Calculated properties

BaVN2 (space group Cmce) by r2SCAN -> shear modulus G 32 GPa, Young's modulus E 87 GPa
GdYO2 (space group P6_3/mmc, hexagonal) by BEEF-vdW -> volumetric mass density 6.16 g cm⁻³, energy above the convex hull of competing phases 87 meV/atom, DOS at EF 0.37 per eV per atom
(NO2)8Au(AsF6)7F6 (space group P-1, triclinic) by r²SCAN+rVV10 -> volumetric mass density 3.44 g cm⁻³, energy above the convex hull of competing phases 0 meV/atom, atomisation energy per atom 3.49 eV atom⁻¹
Ba2LaRuO6 (100) (space group C2/m, monoclinic) by r2SCAN -> surface formation energy 0.9 J/m²
Ni2VTe3 (space group P6_3/mmc, hexagonal) by r2SCAN -> volumetric mass density 7.53 g cm⁻³, energy above the convex hull of competing phases 103 meV/atom, atomisation energy per atom 3.72 eV atom⁻¹, DOS at EF 0.63 per eV per atom
maricite sodium nickel phosphate (space group Pnma, orthorhombic) by r²SCAN+U -> magnetic moment per atom 0.0 μB/atom
Mo11CoSi24 (space group P1, triclinic) by r2SCAN -> magnetic moment per atom 0.0 μB/atom
Cd4ZnS5 (space group I-4) by the study of doping limits (r²SCAN, against HSE06's band edges) -> p-type pinning energy relative to the VBM 0.00 eV, depth of the n-type pinning level below the bottom of the conduction band -0.75 eV
Cu2MgSiSeS3 (space group Cm, monoclinic) by HSE06 -> theoretical direct band gap 2.69 eV
CeHf7O16 (space group Fm-3m, cubic) by r²SCAN0 -> ΔHf -3.8 eV atom⁻¹
spinel cadmium gallate by r2SCAN -> average volume per atom 11 Å³/atom
GdZnAlGe2 (space group P3m1, trigonal) by r²SCAN+rVV10 -> average volume per atom 20 Å³/atom
Sc4Ni3Si (space group Pmm2, orthorhombic) by r2SCAN -> elongation of the crystal's equilibrium form 1.14, flatness of the equilibrium crystal habit 1.16, area fraction of the dominant facet family in the Wulff shape 43 %, weighted surface energy of the Wulff shape 1.37 J/m², formation energy E_f of 5 nm NPs -0.358 eV atom⁻¹, sphericity of the Wulff shape 0.90
TiCoSi (space group Pnma) by r2SCAN -> site magnetic moment (max.) 0.67 μ_B, magnetization 0.25 T, absolute spin polarisation at the Fermi level 16 %, energy change from FM to the most stable non-FM ordering 14 meV per magnetic atom
Ti2TaMo2 (110) (space group I4/mmm, tetragonal) by r2SCAN (remark: on (110), with the saddle 0.72 eV below the gas) -> energy barrier for dissociating gaseous H2O on the surface (r²SCAN) 0.00 eV
GaAsSe3 (space group Cmc2_1, orthorhombic) by HSE06 -> theoretical bandgap 0.9 eV
V3Te4 (space group C2/m, monoclinic) by r2SCAN (remark: the magnetic order is undecided) -> site magnetic moment (max.) 2.31 μ_B, magnetization 0.48 T, absolute spin polarisation at the Fermi level 98 %, energy change from FM to the most stable non-FM ordering 1 meV per magnetic atom
Y3MnAu5 (11-26) (space group R-3, rhombohedral) by RPBE -> Ead of H using RPBE -0.459 eV, E_ads of CO (RPBE) -1.08 eV, H adsorption energy minus CO adsorption energy (RPBE) 0.62 eV
MgPd2In3 (001) (space group Cmcm, orthorhombic) by r2SCAN -> work function 4.2 eV
LuRh7 (space group Fm-3m) by r2SCAN -> magnetic moment per atom 0.0 μB/atom
Mo3S3Cl (space group R-3, rhombohedral) by r2SCAN -> ΔHf -0.9 eV atom⁻¹
Sn24Ge7VTe32 (space group R3m, rhombohedral) by r²SCAN+rVV10 (remark: the magnetic order is undecided) -> magnetic moment per atom 0.0 μB/atom
NaInGeSe4 (space group I-4, tetragonal) by r²SCAN+rVV10 -> bulk modulus B 23 GPa
Ca3C3Cl2 (space group Cmcm, orthorhombic) by r2SCAN -> volumetric mass density 2.55 g cm⁻³, energy above the convex hull of competing phases -48 meV/atom, atomisation energy per atom 5.21 eV atom⁻¹
Ga2TiO5 (space group Pnnm, orthorhombic) by r2SCAN -> average volume per atom 13 Å³/atom
CrSiF6 (space group P-1, triclinic) by r²SCAN+U -> volumetric mass density 3.43 g cm⁻³, energy above the convex hull of competing phases -19 meV/atom
Fe14GaGe (space group P4/mmm, tetragonal) by r2SCAN -> ΔHf 0.0 eV atom⁻¹
TiFe5 (space group F-43m), (111) surface by r2SCAN -> surface formation energy 2.6 J/m²
Sm2O2Se (space group P-3m1, trigonal) by the study of doping limits (r²SCAN+rVV10, against HSE06's band edges) -> depth of the n-type pinning level below the bottom of the conduction band -0.55 eV, p-type pinning energy relative to the VBM -0.55 eV, minimum of the electron and hole doping limits -0.55 eV
MgAl2Se4 (space group R-3m, rhombohedral) by HSE06+D3 -> ΔHf -1.1 eV atom⁻¹
dolomite-type SrSn(BO3)2 (10-14) by the study of adsorption in HSE06 (starting from r²SCAN's structures) -> ΔE_ads(CO) at the HSE06 level -0.21 eV
Cu2GaAlO4 (space group P-3m1, trigonal) by r2SCAN -> bulk modulus B 181 GPa